First-principles data

(010) YF3 surface, ligand transfer F* + Hhfac → hfac* + HF, which hands hfac to a top Y atom (originally bonded to 8 F), surface unit cell of 1.66 nm²
functional: r2SCAN+rVV10
O-Y distance at the transition state (a bond that the reaction forms): 2.30 Å
H-F distance at the transition state (a bond that the reaction forms): 0.97 Å
H-O distance at the transition state (a bond that the reaction breaks): 1.92 Å
F-Y distance at the transition state (a bond that the reaction breaks, shorter of two): 2.31 Å
F-Y distance at the transition state (a bond that the reaction breaks, longer of two): 3.35 Å
lower bound on the transition state's imaginary frequency: 596 cm-1